First-principles data

We ran DFT-LDA on AuBa2P(11-20) surface (R3m) (d_slab = 9.1 Å) (remark: doubtful: it includes the strain energy of another functional's geometry) and found that its specific surface energy is 0.43 J/m^2.

We ran PET-OMat-S (machine-learned potential) on GeIr2LaP(100) surface (P4/nmm) (d_slab = 6.2 Å) and found that its specific surface energy is 1.00 J/m^2.

We ran DFT (PBEsol) on BiHfZr(100) surface (I4mm) (d_slab = 11.2 Å) and found that its specific surface energy is 1.66 J/m^2.

When Ga3Ni2Ru(101) surface (P4/mmm) (d_slab = 8.4 Å) is calculated with DFT (PBEsol), the specific surface energy is 2.05 J/m^2.